First-principles data

At the r²SCAN+rVV10 level, Rb4OBr2 (I4/mmm) shows an enthalpy of formation of -1.6 eV atom⁻¹.
At the r2SCAN level, β-Ge₃N₄ (P6₃/m) shows an enthalpy of formation of -0.2 eV atom⁻¹. In experiments on Ge3N4 (phase not stated), the formation enthalpy is -61.9 kJ/mol (298 K).
According to r2SCAN, LaZn2Al2 (I4/mmm) has an enthalpy of formation of -0.5 eV atom⁻¹.
At the r2SCAN level, ThPt₄Ga₆ (P6̄m2) shows an enthalpy of formation of -0.8 eV atom⁻¹.